Calculated properties

* thermal ALD of CuAl2 on Al/Cu-terminated θ-CuAl2(101) from [Cu(Me-amd)]2, then AlI3, then H2, doses: 10 Pa for 2 s then 100 Pa for 10 s then 100 Pa for 10 s, with 5 s purges, Me-amd: N,N'-dimethylacetamidinate: a mean-field microkinetic model on RPBE//rev-vdW-DF2 (worse than guessing on published processes) (remark: this model missed its lab check; growth from the precursor alone may be false; the precursor already loosens a ligand as it lands; the model has no sink for the precursor's carbon, so any that stays limits growth; saturation is unsure, as dense layers rebuild the surface; self-limited growth, off the film's composition, with solid C favoured) net Al growth per cycle (200 °C) 0.00 atoms/nm², net Cu growth per cycle (200 °C) 0.15 atoms/nm²
* thermal ALD of CuAl on Al/Cu-terminated η2-CuAl(001) (axes b < c < a) from Cu(hfac)(vtms), then Al(C2H5)3, doses: 10 Pa for 2 s then 100 Pa for 10 s, with 5 s purges, hfac: hexafluoroacetylacetonate, vtms: vinyltrimethylsilane, SiC5H12: a mean-field microkinetic model on optB88-vdW//rev-vdW-DF2 (worse than guessing on published processes) (remark: this model missed its lab check; the precursor already loosens a ligand as it lands; the model has no sink for the precursor's carbon, so any that stays limits growth; saturation is unsure, as dense layers rebuild the surface; no growth of CuAl, with solid Al2O3 favoured; that may be false, as this functional puts deposition too far uphill) net Al growth per cycle (100 °C) 0.00 atoms/nm², net Cu growth per cycle (100 °C) 0.00 atoms/nm²